{"formula": "monoclinic (P21/c) ZrO2 where La and Gd occupy 6.25% and 6.25% of the cation sites and compensating vacancies occupy 3.12% of the O sites", "case": "relaxed lattice parameters and positions (zero stress), one Zr28La2Gd2O62 SQS, no configurational averaging", "xc": "r2SCAN+rVV10", "remark": "not checked against measurements; the polar phase is strongly distorted", "energy relative to the polar orthorhombic Pca2_1 phase [meV per formula unit]": -0.5}
{"formula": "antipolar orthorhombic (Pbca) ZrO2 where Ca occupies 3.12% of the cation sites and the O sublattice has 1.56% compensating and 1.56% uncompensated vacancies", "case": "relaxed lattice parameters and positions (zero stress), one Zr31CaO62 SQS, no configurational averaging", "xc": "DFT-PBEsol", "remark": "not checked against measurements", "energy relative to the polar orthorhombic Pca2_1 phase [meV per formula unit]": -9.4}
{"formula": "P21/c Hf0.5Zr0.5O2 with 6.25% of the cations replaced by Ga and 6.25% by Ta", "case": "relaxed lattice parameters and positions (zero stress), one Hf14Zr14Ga2Ta2O64 SQS, no configurational averaging", "xc": "HSE06 on r2SCAN+rVV10 geometries", "remark": "not checked against measurements", "energy relative to the polar orthorhombic Pca2_1 phase [meV per formula unit]": -63.2}
{"formula": "P42/nmc ZrO2 containing 3.12 cation% Y, 3.12 cation% Ga and compensating vacancies on 1.56% of O sites", "case": "relaxed lattice parameters and positions (zero stress), one Zr30YGaO63 SQS, no configurational averaging", "xc": "HSE06 on r2SCAN+rVV10 geometries", "remark": "the same calculation in r2SCAN+rVV10 missed its lab check", "energy relative to the polar orthorhombic Pca2_1 phase [meV per formula unit]": -0.3}
{"formula": "aluminum-doped ZrO2, antipolar orthorhombic phase (Pbca), 12.5% of cation sites doped, 3.12% of oxygen sites vacant as compensation", "case": "relaxed lattice parameters and positions (zero stress), one Zr28Al4O62 SQS, no configurational averaging", "xc": "DFT-r2SCAN", "remark": "not checked against measurements; the polar phase is strongly distorted", "energy relative to the polar orthorhombic Pca2_1 phase [meV per formula unit]": 43.5}
{"formula": "P21/c HfO2 with 3.12% of the cations replaced by La and 3.12% by Nb", "case": "relaxed lattice parameters and positions (zero stress), one Hf30LaNbO64 SQS, no configurational averaging", "xc": "DFT-r2SCAN", "remark": "not checked against measurements", "energy relative to the polar orthorhombic Pca2_1 phase [meV per formula unit]": -50.5}
{"formula": "(La, Ta):Hf0.5Zr0.5O2, antipolar orthorhombic Pbca, La/(all cations) = 3.12%, Ta/(all cations) = 3.12%", "case": "relaxed lattice parameters and positions (zero stress), one Hf15Zr15LaTaO64 SQS, no configurational averaging", "xc": "DFT-r2SCAN", "remark": "not checked against measurements", "energy relative to the polar orthorhombic Pca2_1 phase [meV per formula unit]": -13.0}
{"formula": "Gd/Nb co-doped tetragonal HfO2 (P42/nmc) with 6.25% Gd and 6.25% Nb on the cation sites", "case": "relaxed lattice parameters and positions (zero stress), one Hf28Gd2Nb2O64 SQS, no configurational averaging", "xc": "HSE06 on r2SCAN+rVV10 geometries", "remark": "the same calculation in r2SCAN+rVV10 missed its lab check; the tetragonal cell is distorted, and is tetragonal only on average", "energy relative to the polar orthorhombic Pca2_1 phase [meV per formula unit]": 40.2}
{"formula": "(La, Mo):HfO2, antipolar orthorhombic Pbca, La/(all cations) = 12.5%, Mo/(all cations) = 6.25%", "case": "relaxed lattice parameters and positions (zero stress), one Hf26La4Mo2O64 SQS, no configurational averaging", "xc": "DFT (LDA)", "remark": "not checked against measurements", "energy relative to the polar orthorhombic Pca2_1 phase [meV per formula unit]": -1.8}
{"formula": "Sr-doped, O-deficient tetragonal ZrO2 (P42/nmc) with Sr on 6.25% of cation sites and compensating vacancies on 3.12% of O sites", "case": "relaxed lattice parameters and positions (zero stress), one Zr30Sr2O62 SQS, no configurational averaging", "xc": "DFT-r2SCAN", "remark": "the same calculation in r2SCAN+rVV10 missed its lab check", "energy relative to the polar orthorhombic Pca2_1 phase [meV per formula unit]": -7.7}
{"formula": "bismuth-doped o-HfO2 (Pbcn), dopant content 12.5% of cation sites, compensating oxygen-vacancy content 3.12% of oxygen sites", "case": "relaxed lattice parameters and positions (zero stress), one Hf28Bi4O62 SQS, no configurational averaging", "xc": "HSE06 on r2SCAN+rVV10 geometries", "remark": "not checked against measurements", "energy relative to the polar orthorhombic Pca2_1 phase [meV per formula unit]": -17.0}
{"formula": "P21/c Hf0.5Zr0.5O2 with 12.5% of the cations replaced by Ga and 12.5% by Ta", "case": "relaxed lattice parameters and positions (zero stress), one Hf12Zr12Ga4Ta4O64 SQS, no configurational averaging", "xc": "DFT-PBEsol", "remark": "not checked against measurements", "energy relative to the polar orthorhombic Pca2_1 phase [meV per formula unit]": -55.6}